Calculated properties

BaMnAgAs2 (space group I-4m2) | r²SCAN | unscreened plasma energy of free electrons: 2.96 eV | least unscreened plasma energy over polarisations: 2.46 eV | lowest plasmon: 12.55 eV | sunlight absorbed by an opaque piece: 64 % | daylight through a 10 nm film: 49 % | width of hyperbolic range: 0.00 eV
monoclinic Ag-Au-Sn compound AgAu2Sn4 (space group C2/m) | r²SCAN | unscreened plasma energy of free electrons: 6.20 eV | least unscreened plasma energy over polarisations: 4.86 eV | lowest plasmon: 12.12 eV | plasmonic quality −ε1/ε2 at 633 nm: 0.83 | sunlight absorbed by an opaque piece: 23 % | daylight through a 10 nm film: 17 %
Rh2IrZn9 (space group P-1) | r²SCAN | unscreened plasma energy of free electrons: 4.34 eV | least unscreened plasma energy over polarisations: 3.93 eV | lowest plasmon: 15.06 eV | plasmonic quality −ε1/ε2 at 633 nm: 0.13 | sunlight absorbed by an opaque piece: 40 % | daylight through a 10 nm film: 26 %
cubic Pt-Hg compound PtHg4 (space group Im-3m) | r²SCAN | unscreened plasma energy of free electrons: 3.30 eV | lowest plasmon: 9.22 eV | plasmonic quality −ε1/ε2 at 633 nm: 0.42 | sunlight absorbed by an opaque piece: 42 % | daylight through a 10 nm film: 24 % | mean interband ε2 from 800 to 2500 nm: 25
hexagonal Ca-Rh-Ga compound CaRh2Ga9 (space group P6/mmm) | r²SCAN | unscreened plasma energy of free electrons: 3.48 eV | least unscreened plasma energy over polarisations: 3.29 eV | lowest plasmon: 14.60 eV | sunlight absorbed by an opaque piece: 40 % | daylight through a 10 nm film: 11 % | width of hyperbolic range: 0.00 eV
orthorhombic Ni-Au-Sn compound NiAuSn (space group Pnma) | r²SCAN | unscreened plasma energy of free electrons: 4.92 eV | least unscreened plasma energy over polarisations: 4.13 eV | lowest plasmon: 13.27 eV | plasmonic quality −ε1/ε2 at 633 nm: 0.19 | sunlight absorbed by an opaque piece: 38 % | daylight through a 10 nm film: 26 %
monoclinic Cu2As2Se5 (space group C2/m) | r2SCAN+rVV10 | unscreened plasma energy of free electrons: 1.98 eV | least unscreened plasma energy over polarisations: 0.95 eV | lowest plasmon: 18.46 eV | sunlight absorbed by an opaque piece: 64 % | daylight through a 10 nm film: 51 % | width of hyperbolic range: 0.40 eV
Ti2NbRh3 (space group P4/mmm) | r²SCAN | unscreened plasma energy of free electrons: 4.46 eV | least unscreened plasma energy over polarisations: 3.29 eV | lowest plasmon: 11.41 eV | sunlight absorbed by an opaque piece: 39 % | daylight through a 10 nm film: 20 % | width of hyperbolic range: 0.00 eV
tetragonal strontium platinum arsenide (SrPtAs) (space group I41md) | r²SCAN | unscreened plasma energy of free electrons: 3.63 eV | least unscreened plasma energy over polarisations: 3.23 eV | lowest plasmon: 13.85 eV | plasmonic quality −ε1/ε2 at 633 nm: 0.01 | sunlight absorbed by an opaque piece: 54 % | daylight through a 10 nm film: 40 %
trigonal Sc-Pd-Sn compound Sc2Pd3Sn (space group P-3m1) | r²SCAN | unscreened plasma energy of free electrons: 3.14 eV | lowest plasmon: 12.31 eV | plasmonic quality −ε1/ε2 at 633 nm: 0.12 | sunlight absorbed by an opaque piece: 44 % | daylight through a 10 nm film: 44 % | width of hyperbolic range: 0.00 eV
monoclinic calcium silver germanide (Ca2Ag2Ge) (space group C2/c) | r²SCAN | unscreened plasma energy of free electrons: 2.10 eV | least unscreened plasma energy over polarisations: 1.62 eV | lowest plasmon: 11.25 eV | plasmonic quality −ε1/ε2 at 633 nm: 0.24 | sunlight absorbed by an opaque piece: 42 % | daylight through a 10 nm film: 26 %
orthorhombic palladium germanide (Pd2Ge) (space group Pnma) | r²SCAN | unscreened plasma energy of free electrons: 4.53 eV | least unscreened plasma energy over polarisations: 3.85 eV | lowest plasmon: 16.20 eV | sunlight absorbed by an opaque piece: 43 % | daylight through a 10 nm film: 22 % | width of hyperbolic range: 0.00 eV